DFT results

- copper (Fm-3m), pair of W atoms, each substituting for Cu,, supercell of 108 sites, pair distance 2.48 Å, ideal sites 2.53 Å apart, 4 shared host neighbours: r²SCAN (remark: this method missed its lab check on indium's pairs in Cu and Ag; the interaction reaches far, so further shells and periodic images may matter) binding energy of the complex (positive if association is favoured) 1.054 eV
- molybdenum (Im-3m), substitutional-interstitial Ta-N pair (Ta on the Mo site), periodic simulation cell of 108 sites: RPBE on rescaled r2SCAN geometries (remark: not checked against measurements) binding energy of the lowest-energy configuration found (positive = attractive) 0.233 eV
- nickel monosilicide (Pnma), As–N complex, with As substituting for Si and N sitting off-center in the Ni vacancy,, MnP prototype, 96-site cell, d_pair = 2.82 Å, d_sites = 2.36 Å, no host atom neighboring both defects, N adjacent to 3 Si + 1 Ni: PBEsol on rescaled r2SCAN geometries (remark: not checked against measurements; may include binding to the vacancy beside N; the interaction reaches far, so further shells and periodic images may matter) binding energy of the complex (positive if association is favoured) 0.178 eV
- cobalt (Fm-3m), substitutional-interstitial Mn-O pair (Mn on the Co site), 108-site cell, d_pair = 1.84 Å, 3 host neighbors in common, CN(O–Co) = 3: r²SCAN (remark: not checked against measurements; r2SCAN overstates cobalt's moment) binding energy of the complex (positive if association is favoured) -0.851 eV
- ruthenium metal (P6_3/mmc), interstitial O paired with F sitting off-centre in the Ru vacancy, supercell: 96 sites, separation: 2.15 Å, shared host neighbors: none, Ru neighbors: 3 for F, 3 for O: r²SCAN (remark: not checked against measurements; may include binding to the vacancy beside F; the interaction reaches far, so further shells and periodic images may matter) binding energy of the complex (positive if association is favoured) 2.151 eV